Computed values

r2SCAN+rVV10 run on Br2 Cl1 Cs1 Tl2 (I4/mmm) finished: electron occupation of the 5p subshell per cesium atom = 6.0, occupied Cs 5p band center relative to the valence band maximum = -7.10 eV, electron occupation of the 6s subshell per thallium atom = 1.9, occupied Tl 6s band center relative to the valence band maximum = -3.72 eV, electron occupation of the 6p subshell per thallium atom = 0.8, electron occupation of the 4p subshell per bromine atom = 5.4
DFT-r2SCAN run on Ge2 Pd1 Sn1 Sr1 (I4mm) finished: electron occupation of the 4d subshell per palladium atom = 9.3, Pd 4d-band center vs. EF (occupied states) = -3.69 eV, electron occupation of the 5s subshell per tin atom = 1.5, Sn 5s-band center vs. EF (occupied states) = -7.46 eV, electron occupation of the 5p subshell per tin atom = 2.8, Sn 5p-band center vs. EF (occupied states) = -3.13 eV
DFT-r2SCAN run on Ir1 Nb1 Pt1 W1 (Pmmm) finished: electron occupation of the 5d subshell per platinum atom = 8.7, Pt 5d-band center vs. EF (occupied states) = -4.47 eV
DFT-r2SCAN run on Nb1 Pt9 V2 (P4/mmm) finished: electron occupation of the 4d subshell per niobium atom = 4.1, Nb 4d-band center vs. EF (occupied states) = -4.13 eV, electron occupation of the 3d subshell per vanadium atom = 3.7, V 3d-band center vs. EF (occupied states) = -2.09 eV, electron occupation of the 5d subshell per platinum atom = 8.9, Pt 5d-band center vs. EF (occupied states) = -3.94 eV
DFT-r2SCAN run on Mg14 Sb1 Y1 (Amm2) finished: electron occupation of the 4d subshell per yttrium atom = 3.0, Y 4d-band center vs. EF (occupied states) = -1.64 eV, electron occupation of the 5s subshell per antimony atom = 1.8, Sb 5s-band center vs. EF (occupied states) = -9.94 eV, electron occupation of the 5p subshell per antimony atom = 4.4, Sb 5p-band center vs. EF (occupied states) = -3.42 eV
DFT-r2SCAN run on zircon-type YAsO4 (I41/amd) finished: electron occupation of the 2p subshell per oxygen atom = 4.9, occupied O 2p band center relative to the valence band maximum = -1.98 eV
r2SCAN+U run on B4 Fe3 Nd1 O12 (R32) finished: electron occupation of the 5d subshell per neodymium atom = 1.1, occupied Nd 5d band center relative to the valence band maximum = -3.40 eV, electron occupation of the 3d subshell per iron atom = 5.6, occupied Fe 3d band center relative to the valence band maximum = -5.89 eV, electron occupation of the 2p subshell per boron atom = 1.0, occupied B 2p band center relative to the valence band maximum = -4.80 eV
DFT-r2SCAN run on Cu1 Ga1 Se3 Zn1 (Cm) finished: electron occupation of the 3d subshell per copper atom = 9.8, occupied Cu 3d band center relative to the valence band maximum = -1.84 eV, electron occupation of the 3d subshell per zinc atom = 10, occupied Zn 3d band center relative to the valence band maximum = -7.54 eV, electron occupation of the 4s subshell per gallium atom = 1.1, occupied Ga 4s band center relative to the valence band maximum = -8.18 eV
r2SCAN+rVV10 run on Br7 Rb3 Th1 (Cm) finished: electron occupation of the 4p subshell per rubidium atom = 6.0, occupied Rb 4p band center relative to the valence band maximum = -9.64 eV, electron occupation of the 6d subshell per thorium atom = 2.1, electron occupation of the 5f subshell per thorium atom = 0.6, occupied Th 5f band center relative to the valence band maximum = -1.46 eV, electron occupation of the 4p subshell per bromine atom = 5.5
DFT-r2SCAN run on Mg3 Rh2 (P4/mbm) finished: electron occupation of the 4d subshell per rhodium atom = 9.0, Rh 4d-band center vs. EF (occupied states) = -2.11 eV
r2SCAN+rVV10 run on C18H14F6N2 (P21/c) finished: electron occupation of the 2p subshell per carbon atom = 2.6, occupied C 2p band center relative to the valence band maximum = -5.01 eV, electron occupation of the 1s subshell per hydrogen atom = 0.7, occupied H 1s band center relative to the valence band maximum = -5.30 eV, electron occupation of the 2p subshell per nitrogen atom = 3.5, occupied N 2p band center relative to the valence band maximum = -3.64 eV
DFT-r2SCAN run on Ga4 Mg6 Sr1 (P-6m2) finished: electron occupation of the 4s subshell per gallium atom = 1.6, Ga 4s-band center vs. EF (occupied states) = -6.34 eV, electron occupation of the 4p subshell per gallium atom = 3.4, Ga 4p-band center vs. EF (occupied states) = -2.33 eV
r2SCAN+rVV10 run on Lu2O2ICl (C2/m) finished: electron occupation of the 5d subshell per lutetium atom = 1.3, occupied Lu 5d band center relative to the valence band maximum = -3.27 eV, electron occupation of the 4f subshell per lutetium atom = 14, occupied Lu 4f band center relative to the valence band maximum = -2.83 eV, electron occupation of the 2p subshell per oxygen atom = 4.9, occupied O 2p band center relative to the valence band maximum = -3.08 eV
DFT-r2SCAN run on Ta3Nb4In (P4/mmm) finished: electron occupation of the 5d subshell per tantalum atom = 4.0, Ta 5d-band center vs. EF (occupied states) = -1.68 eV, electron occupation of the 4d subshell per niobium atom = 4.3, Nb 4d-band center vs. EF (occupied states) = -1.79 eV, electron occupation of the 5s subshell per indium atom = 1.0, In 5s-band center vs. EF (occupied states) = -6.56 eV
DFT-r2SCAN run on Ag1 Cr1 Ga2 Rh4 (P4/mmm) finished: electron occupation of the 3d subshell per chromium atom = 4.8, Cr 3d-band center vs. EF (occupied states) = -2.29 eV, electron occupation of the 4d subshell per rhodium atom = 8.4, Rh 4d-band center vs. EF (occupied states) = -2.55 eV, electron occupation of the 4d subshell per silver atom = 9.7, Ag 4d-band center vs. EF (occupied states) = -4.75 eV
DFT-r2SCAN run on Hf5 Sc5 Sn6 (Amm2) finished: electron occupation of the 3d subshell per scandium atom = 1.9, Sc 3d-band center vs. EF (occupied states) = -1.66 eV, electron occupation of the 5d subshell per hafnium atom = 3.0, Hf 5d-band center vs. EF (occupied states) = -1.77 eV, electron occupation of the 5s subshell per tin atom = 1.3, Sn 5s-band center vs. EF (occupied states) = -8.02 eV
r2SCAN+rVV10 run on Ag1 In5 Te8 (P-42m) finished: electron occupation of the 4d subshell per silver atom = 9.9, occupied Ag 4d band center relative to the valence band maximum = -3.54 eV, electron occupation of the 5s subshell per indium atom = 1.1, occupied In 5s band center relative to the valence band maximum = -6.16 eV, electron occupation of the 5p subshell per indium atom = 1.7, electron occupation of the 5s subshell per tellurium atom = 1.7
DFT-r2SCAN run on Ag1 Hf1 O7 Si2 (C2) finished: electron occupation of the 4d subshell per silver atom = 9.4, occupied Ag 4d band center relative to the valence band maximum = -2.42 eV, electron occupation of the 5d subshell per hafnium atom = 1.7, occupied Hf 5d band center relative to the valence band maximum = -3.77 eV, electron occupation of the 3p subshell per silicon atom = 0.9, occupied Si 3p band center relative to the valence band maximum = -4.50 eV
DFT-r2SCAN run on F6 K2 Te1 (P31c) finished: electron occupation of the 2p subshell per fluorine atom = 5.7, occupied F 2p band center relative to the valence band maximum = -3.02 eV
r2SCAN+rVV10 run on Cl2 Se2 (P21/c) finished: electron occupation of the 4p subshell per selenium atom = 3.8, electron occupation of the 3p subshell per chlorine atom = 5.3, occupied Cl 3p band center relative to the valence band maximum = -2.78 eV
r2SCAN+rVV10 run on Mg1 Te8 Ti4 (R-3m) finished: electron occupation of the 3d subshell per titanium atom = 2.8, Ti 3d-band center vs. EF (occupied states) = -2.30 eV, electron occupation of the 5s subshell per tellurium atom = 1.8, Te 5s-band center vs. EF (occupied states) = -11.42 eV, electron occupation of the 5p subshell per tellurium atom = 4.5, Te 5p-band center vs. EF (occupied states) = -3.03 eV
DFT-r2SCAN run on Gd1 La7 O12 (I212121) finished: electron occupation of the 4f subshell per gadolinium atom = 7.1, occupied Gd 4f band center relative to the valence band maximum = -1.98 eV, electron occupation of the 2p subshell per oxygen atom = 4.8, occupied O 2p band center relative to the valence band maximum = -1.12 eV
r2SCAN+U run on Rb3Sr2PuO6 (C2/m) finished: electron occupation of the 2p subshell per oxygen atom = 5.1, occupied O 2p band center relative to the valence band maximum = -1.74 eV
DFT-r2SCAN run on Co1 Fe1 Ge4 (I4/mcm) finished: electron occupation of the 4p subshell per germanium atom = 2.7, Ge 4p-band center vs. EF (occupied states) = -4.39 eV